Simulation summary

Crystal; Space group; Case; Method; Remark; Result
a free-standing (001) film of 6 cation layers cut from tetragonal (P42/nmc) Hf0.5Zr0.5O2; -; indexed on a 3.6 × 3.6 × 5.2 Å cell, Hf and Zr in alternate planes, with 3 H2O taken up on each face per 26 Å² cell; HSE06 on r2SCAN+rVV10 geometries; "not checked against measurements; the film left that phase as it relaxed, and what it became depends on the search"; "excess energy per surface area (mean of both faces, relative to the crystal and free H2O at 0 K) -0.455 J/m²; energy relative to the bulk monoclinic (P21/c) phase and free H2O at 0 K 2.9 meV per cation"
gas-phase reaction AlH(CH3)Cl → Al(CH2)Cl + H2; -; -; ωB97M(2)//PBE0-D3(BJ); the same calculation in ωB97M-V missed its lab check on main-group barriers; activation enthalpy at 298 K (one step) 316.2 kJ/mol
diamond cubic Si; Fd-3m; Ge_Si–Cr_i center, charge +1, spin 5/2, about C2v symmetry, nucleus: Cr with 9 Si at 2.47 to 2.76 Å and 1 Ge at 2.78 Å, part of the defect and with the most spin; PBEsol on HSE06 geometries; -; net spin on the atom (in its Voronoi cell) 3.317 electrons
Rh(111) (clean surface); -; B atom (bonded to 3 Cl, and to Rh of the surface) of intact adsorbed BCl3, surface coverage 1.01 nm⁻²; RPBE ΔSCF on r2SCAN+rVV10 geometries; "not checked against measurements; at best metastable, as a reacted form is lower"; core-level B 1s binding-energy shift (relative to B bonded to 3 Cl in gaseous BCl3, after adding the adsorbate-free surface's work function) -3.81 eV
gas-phase dissociative electron attachment e⁻ + Mo(PhEt)(CO)2 → Mo(CO)2⁻ + PhEt; -; PhEt: ethylbenzene; r2SCAN-D4//ωB97X-D3(BJ); not checked against measurements; thermochemical threshold energy at 0 K 1.55 eV
amorphous InGaZnO4 with 6.9 OH per nm²; -; "C atom (in C5H8InO3; bonded to H and 2 C) of the adsorbed product of the step O-In(acac)2* + H2O → O-In(OH)(acac)* + Hacac (earlier: In(acac)3 binds at O-H and loses acac as Hacac), coverage 0.86 per nm²"; r2SCAN ΔSCF on r2SCAN+rVV10 geometries; "its lab check passed, but had no case like this; one small patch, and a learned potential made the glass; the surface is metastable, as it has a lower form; the product may have lower forms"; core-level C 1s binding energy (from the vacuum level of the adsorbate-free surface, calibrated to one measured line) 288.86 eV
aqueous Si(OSiH3)(OH)2-OH + H3PO4 reaction (Si–O cleavage, SiO2 cluster model); -; 3 additional explicit water molecules, 1 M etchant, associative mechanism; r2SCAN-D4/SMD//B3LYP-D4; this method missed its lab check; "Gibbs energy of the reactant complex relative to the separated reactants (25 °C) 7.5 kJ/mol; Gibbs energy of the first transition state relative to the separated reactants (Si-O forms and H transfer, 25 °C) 43.8 kJ/mol; Gibbs energy of the intermediate relative to the separated reactants (adduct, 25 °C) 47.1 kJ/mol; Gibbs energy of the second transition state relative to the separated reactants (Si-O breaks, 25 °C) 52.0 kJ/mol; Gibbs energy of the product complex relative to the separated reactants (25 °C) 2.4 kJ/mol"
gaseous MoSCl; -; name: chlorosulfidomolybdenum; ωB97X-D3(BJ); -; "Mo-S distance 2.081 Å; Mo-Cl distance 2.277 Å; Cl-Mo-S angle 139 degrees"
aqueous cleavage of the Si-O bond of Si(CH2NH2)(OH)2-OSiH3 (a cluster model of a low-k film or a silane's monolayer) by water (helped by H3PO4); -; 3 additional explicit water molecules, 1 M etchant, associative mechanism; ωB97M-V/SMD//B3LYP-D4; this method missed its lab check; "electronic energy of the reactant complex relative to the separated reactants -116.0 kJ/mol; electronic energy of the first transition state relative to the separated reactants (Si-O forms) -87.6 kJ/mol; electronic energy of the first intermediate relative to the separated reactants (adduct) -91.5 kJ/mol; electronic energy of the second transition state relative to the separated reactants (H transfer) -67.4 kJ/mol; electronic energy of the second intermediate relative to the separated reactants (adduct) -76.9 kJ/mol; electronic energy of the third transition state relative to the separated reactants (Si-O breaks and H transfer) -62.6 kJ/mol"
gas-phase ligand-exchange intermediate (reactants ScBr3 + AlH3, products ScHBr2 + AlH2Br); -; S = 0, new bonds formed and old bonds not yet broken; ωB97M-V//ωB97X-D3(BJ); not checked against measurements; enthalpy at 298 K relative to the separated reactants -142.8 kJ/mol
isolated system of one neutral magnesium atom and one neutral nickel atom; -; lowest electronic state obtained, classical binary collision, repulsive part of the potential only, energy in the centre-of-mass frame; scalar-relativistic r2SCAN; not checked against measurements; "momentum-transfer cross section (at 100 eV) 2.76 Å²; momentum-transfer cross section (at 300 eV) 1.64 Å²; momentum-transfer cross section (at 1000 eV) 0.780 Å²; momentum-transfer cross section (at 3000 eV) 0.358 Å²"
HfSiO4; I41/amd; Ti on Hf's site, in its lowest form at each charge; DD-r2SCAN; not checked against measurements; "relaxation volume (charge -2, Fermi level at the valence band top) 6.6 Å³; relaxation volume (charge -2, Fermi level at the conduction band bottom) -1.2 Å³"
reaction Mo((CH3)3CN)2(N(CH3)2)2* + O* → Mo(CH3C(CH2)(CH3)N)((CH3)3CN)(N(CH3)2)2* + OH* on Mo(111); -; -; harmonic transition-state theory on r2SCAN+rVV10//rev-vdW-DF2; the same calculation in rev-vdW-DF2 missed its lab check on barriers; "log10 of the forward rate constant in s⁻¹ (200 °C, per site at unit coverages) 5.4; log10 of the forward rate constant in s⁻¹ (300 °C, per site at unit coverages) 6.7; log10 of the forward rate constant in s⁻¹ (400 °C, per site at unit coverages) 7.6; log10 of the backward rate constant in s⁻¹ (300 °C, per site at unit coverages) 8.6"
Ni4 cluster on Ti(0001); -; most stable flat-lying geometry; GGA-PBEsol; "the program warned about an electronic state; the slab's magnetism may be an artefact"; "shortest Ni-Ni distance within the cluster 2.48 Å; shortest distance to a surface Ti atom 2.29 Å; net Hirshfeld spin moment on the cluster 0.0 μB; adhesion energy against the free cluster frozen in this shape (positive if bound) 16.96 eV"
hydroxylated m-ZrO2(-111), bridging OH coverage 4.5 nm⁻²; -; "reaction C5H7O2* + H2 → Hacac + H* at a full inhibitor layer of acetylacetone (enol) (bound by Hacac + OH* → C5H7O2* + H2O; 3.0 per nm²), at a gas pressure of 10 Pa, in a 1.33 nm² simulation cell"; transition-state theory on r2SCAN+rVV10; this method missed its lab check on layers' densities and losses; "Arrhenius activation energy of the reaction from the adsorbed state (250 °C) 2.29 eV; log10 of the prefactor of the reaction from the adsorbed state in s⁻¹ (250 °C) 11.8; log10 of the rate constant of the reaction from the adsorbed state in s⁻¹ (250 °C) -10.3; log10 of the reverse rate constant in s⁻¹ (250 °C) 11.3; Arrhenius activation energy of desorption of the gaseous product (250 °C) 0.71 eV; log10 of the prefactor of desorption of the gaseous product in s⁻¹ (250 °C) 19.0"
alpha-Al2O3; R-3c; Rh_Al, spin state with total moment 1 μB for defect charge -3 and 0 μB for defect charge -4; HSE; "one charge is never the lowest (negative U); an unsure charge correction"; "mass-weighted displacement ΔQ between the charge states (-3/-4) 4.60 amu^½ Å; largest displacement of an atom between the charge states (-3/-4) 0.39 Å"
polar orthorhombic (Pca21) HfO2 with La on 6.25% of the cation sites and compensating vacancies on 1.56% of the O sites; -; stress-free, one quasi-random Hf30La2O63 cell, single domain, axis 1 the long one and 3 along the polarization as counted from fluorite; r²SCAN; not checked against measurements; "elastic constant C44 90 GPa; elastic constant C55 78 GPa; elastic constant C66 115 GPa"
H3PO4-induced Si–N bond scission at the Si(NH2)2-NH unit of the silicon nitride model ring Si(NH2)2NH(SiH2NH) in water; -; 3 additional explicit water molecules, 1 M etchant, associative mechanism; ωB97M-V/SMD//B3LYP-D4; "this method missed its lab check; the change with temperature is unreliable; ωB97M-V's Si-N barriers are far below those from measured etch rates"; "Gibbs energy barrier at 80 °C (largest rise from the reactants or any minimum reached first) 21.7 kJ/mol; log10 of the Eyring rate per bond in s⁻¹ (80 °C, 1 mol/L of etchant) 9.7; Gibbs energy barrier at 160 °C (largest rise from the reactants or any minimum reached first) 38.3 kJ/mol; log10 of the Eyring rate per bond in s⁻¹ (160 °C, 1 mol/L of etchant) 8.3"
β-Ga2O3; C2/m; C_O–H_i center, charge state -1, at the O site coordinated by 3 Ga at 1.84–1.94 Å; r²SCAN; such values missed their lab check; "initial-state O 1s binding-energy shift from the perfect crystal (mean over 2 atoms 2.6 Å from the defect's centre) -0.34 eV; initial-state O 1s binding-energy shift from the perfect crystal (mean over 2 atoms 2.7 Å from the defect's centre) -0.56 eV; initial-state O 1s binding-energy shift from the perfect crystal (one atom 3.0 Å from the defect's centre) -0.86 eV; initial-state O 1s binding-energy shift from the perfect crystal (one atom 3.2 Å from the defect's centre) -0.48 eV; initial-state O 1s binding-energy shift from the perfect crystal (one atom 3.3 Å from the defect's centre) -0.28 eV; initial-state O 1s binding-energy shift from the perfect crystal (one atom 3.4 Å from the defect's centre) -0.48 eV"
clean (110)-oriented NiAl surface; -; "surface Al atom (bonded to 6 Ni and 3 Al, and to N of the adsorbate; 0.2 Å above the adsorbate-free surface's top heavy atom) beside intact adsorbed SiH3(NMe2), surface coverage 1.08 nm⁻²"; r2SCAN on r2SCAN+rVV10 geometries; -; "Bader charge of Al (ground state) 1.79 e; Bader charge of Al (with the core hole, counting its charge) 0.37 e"
amorphous SiO2 with 4.1 OH per nm²; -; "reaction O-H* + HfCp(OMe)3 → O-Hf(C5H5)(OMe)2* + MeOH (HfCp(OMe)3 = (cyclopentadienyl)trimethoxohafnium) at a full inhibitor layer of (dimethylamino)trimethylsilane (bound by SiMe3(NMe2) + H* → SiC3H9* + C2H7N; 2.8 per nm²), less one molecule per cell,, 1.45 nm² cell"; optB88-vdW//r2SCAN+rVV10; "not checked against measurements; one patch of a glass that a learned potential made; the slab has a lower form"; "transition-state energy (relative to the separated reactants) -0.82 eV; activation barrier (from the adsorbed state) 0.16 eV; shift of the transition-state energy by the inhibitor (inhibited less uninhibited surface, each at its best site) 0.45 eV; reaction energy (from the separated reactants to the adsorbed products) -1.36 eV; reaction energy (from the separated reactants to the separated products) -0.73 eV"
bare cubic TaN(100), distorted; -; bis(2,4-dimethylpentadienyl)ruthenium adsorbed, 1.54 nm² supercell; transition-state theory on rev-vdW-DF2//r2SCAN+rVV10; "not checked against measurements; includes a rearrangement of the surface; its electronic state is in doubt; the adsorbed molecule has a nearly broken bond; the ideal slab's distortion is peculiar to this cell"; "Arrhenius activation energy of molecular desorption (250 °C) 3.65 eV; log10 of the rate constant of molecular desorption in s⁻¹ (150 °C) -23.4; log10 of the rate constant of molecular desorption in s⁻¹ (250 °C) -15.0; log10 of the rate constant of molecular desorption in s⁻¹ (350 °C) -9.4; log10 of the rate constant of molecular desorption in s⁻¹ (450 °C) -5.4"
Si dangling bond back-bonded to two N and one O near the Si4O5N2/Si(001) interface; -; 1.9 Å into the amorphous Si4O5N2 from interface 1, total charge 0, reaction: Si-H → bare Si + H on a nearby anion; HSE; "one path at one site in one model; not checked against measurements"; "forward barrier 3.39 eV; reverse barrier 0.68 eV; reaction energy (final less initial state) 2.71 eV"
Ca-substituted polar orthorhombic Hf0.5Zr0.5O2 with Ca on 3.12% of cation sites and 1.56% of the O sites vacant to compensate it; -; (111) thin film under +2% epitaxial strain, equal biaxial, one Zr16Hf15CaO63 SQS supercell, single-domain, Cartesian 1 along the longest lattice vector of the polar cell, 3 along +P with fluorite as the zero of polarization; LDA; not checked against measurements; "piezoelectric constant e33 -1.14 C/m²; piezoelectric constant e31 -0.83 C/m²; piezoelectric constant e32 -1.54 C/m²; piezoelectric constant e15 -0.09 C/m²; piezoelectric constant e24 0.91 C/m²"